Simulation summary

Cu2La2O5 (Pbam)
functional: r2SCAN+U, with HSE06's ε∞
static dielectric constant: 26

Y3AlPo6 (Cmc21), temperature: 900, bands: hse06, carriers: holes, doping: 19
functional: AMSET without the carriers' screening of phonons (r2SCAN's bands fitted to HSE06's, with spin-orbit coupling)
p-type Seebeck coefficient S (10¹⁹ cm⁻³, 900 K, AMSET): 401 uV/K

K4NaGaV4O14 (P-4)
functional: r2SCAN+U
elastic shear modulus: 12 GPa
Young's modulus (Y): 32 GPa

PtSr (P6_3/mmc)
functional: r2SCAN+rVV10
compression modulus: 65 GPa

Ni2SiO4 (Fd-3m), temperature: 300, mass of: Ni, mass: 42.8
functional: Boltzmann equation in r2SCAN+U, with Ni's mass set to 42.8
remark: without scattering by spins
b-axis lattice thermal conductivity κl at T = 300 K from Boltzmann transport theory in r2SCAN+U, with one element assigned a different mass: 29.52 W/(m·K)
c-axis lattice thermal conductivity at 300 K from the Boltzmann transport equation in r2SCAN+U with the atomic mass of one element modified: 29.52 W/(m·K)

WGd2O6 (P2_12_12_1)
functional: HSE
calculated lowest direct bandgap: 4.95 eV
calculated band gap with SOC: 4.87 eV

CsXeF5 (Pnma), (001) surface
functional: r2SCAN+rVV10
surface energy σ: 0.2 J/m²

ZrMgLa2S6 (P2_1/c)
functional: r2SCAN+rVV10
compression modulus: 78 GPa

InZnKSbAs (Pnma)
functional: HSE06+D3
net spin moment: 0.0 μ_B/atom

Bi2PTe3Br3 (P31m), (10-10) face
functional: r2SCAN+rVV10
surface energy σ: 0.5 J/m²

Hf4MnS8 (F-43m)
functional: r2SCAN+rVV10
density ρ: 6.10 g/cm^3
energy above the convex hull of competing phases: 16 meV/atom
cohesion energy: 5.89 eV atom⁻¹
D(EF): 0.46 per eV per atom

NaSbSe2 (R-3m), (21-34) face
functional: r²SCAN
surface energy σ: 0.2 J/m²

CuGeAsTe (P2_1/c)
functional: r2SCAN+rVV10
ratio of the second-largest to the largest principal plasma energy: 0.69
solar absorptance αs (flat surface): 60 %
T_vis (daylight, 10 nm thick film): 51 %
plasmonic figure of merit −ε′/ε″ at 1064 nm: 0.32
optical reflectivity at a wavelength of 1064 nm: 49 %
polarised reflectance contrast ΔR at 1064 nm: 56 points

Zr6N5 (R-3m)
functional: r2SCAN with the coupling to phonons
electronic specific heat coefficient γ calculated with r2SCAN: 14.62 mJ/(mol K²)

Au3Lu3Sb4 (I-43d)
functional: r2SCAN+rVV10
formation energy per atom: -0.8 eV atom⁻¹

HgTl2S4 (Pnma)
functional: r2SCAN+rVV10
formation energy per atom: -0.1 eV atom⁻¹

MoV4C4 (I4/m), (001) face
functional: r²SCAN
work function φ: 4.2 eV

MgAs2Te2Se2 (R-3m)
functional: r2SCAN+rVV10
formation energy per atom: -0.4 eV atom⁻¹

MgGa2GeN4 (Cmc21)
functional: HSE
calculated bandgap: 3.3 eV

SrSnTe2 (C2/m), (31-1) surface
functional: r²SCAN
ionization potential: 4.4 eV

Al6Ba3Si2O16 (P1), (10-1) face
functional: r²SCAN
remark: may be polar
surface energy σ: 1.3 J/m²

Be3Ni2Zr (P6/mmm), (11-21) face
functional: r2SCAN+rVV10
surface energy σ: 2.7 J/m²

V2TiCr2O10 (P2_1/c), element: Cr
functional: PBEsol+U+V (U and V by linear response)
energy gap at the PBEsol+U+V level: 3.43 eV

RuYO4 (P2_1/c)
functional: HSE
calculated bandgap: 1.9 eV

Ag2La2Ca2Se3S3 (Pmn2_1)
functional: r²SCAN
net spin moment: 0.0 μ_B/atom

InBaNaTe2 (P3m1)
functional: HSE
calculated lowest direct bandgap: 1.81 eV
calculated band gap with SOC: 1.54 eV

rhombohedral lead scandium niobate (R3)
functional: an independent-particle absorption spectrum (r2SCAN, shifted to HSE06's gap)
calculated absorption onset offset E_onset − Eg: 0.06 eV
birefringence Δn at 589 nm: 0.047
real part of the complex refractive index at 589 nm: 2.46

Zr8N5 (P-4m2)
functional: r2SCAN with the coupling to phonons
γ (r2SCAN, with SOC correction if any): 14.54 mJ/(mol K²)

Ta3HfC2N2 (P4/mmm)
functional: GGA-PBEsol
formation energy per atom: -1.1 eV atom⁻¹

aluminum orthoborate (Cc)
functional: r²SCAN
formation energy per atom: -2.8 eV atom⁻¹

Sc2Tc3Si (P63/mmc)
functional: r²SCAN
atomic volume: 16 Å3/atom

PdIBr (I-4), temperature: 300
functional: r²SCAN
lattice thermal conductivity along the most conductive direction at 300 K (BTE, r2SCAN): 1.38 W/(m·K)
mean κ_lat at 300 K with no phonon–isotope scattering (r2SCAN phonon BTE): 0.84 W/(m·K)
τ_4ph⁻¹/τ_tot⁻¹ for heat-carrying modes (r2SCAN-BTE, T = 300 K): 20.7 %
phonon mean free path at 50% cumulative lattice thermal conductivity at 300 K (BTE, r2SCAN): 7.5 nm
lattice thermal conductivity along the a axis at 300 K from the Boltzmann transport equation with r2SCAN: 0.57 W/(m·K)
b-axis lattice thermal conductivity at 300 K from the Boltzmann transport equation with r2SCAN: 0.57 W/(m·K)